{"compound": "Cs2PdClBr3", "space_group": "Amm2", "method": "r²SCAN", "remark": "without LO-TO splitting", "highest-frequency Γ mode without LO–TO splitting [cm^-1]": 289}
{"compound": "SrAl2S2Se2", "space_group": "Cccm", "system": "on the lattice of SrGa2S2Se2", "method": "HSE06", "calculated VBM–CBM gap [eV]": 4.28}
{"compound": "MnPd2In", "space_group": "Fm-3m", "method": "HISS", "remark": "without LO-TO splitting", "highest-frequency Γ mode without LO–TO splitting [cm^-1]": 186}
{"compound": "Ag3In2GaTe6", "space_group": "C2", "method": "r²SCAN", "maximum zone-centre phonon frequency ω_max of the modelled cell [cm^-1]": 202.0, "ΔH_mix relative to AgGaTe2 (P-4m2) and AgInTe2 (P-4m2) [meV/atom]": -0.967}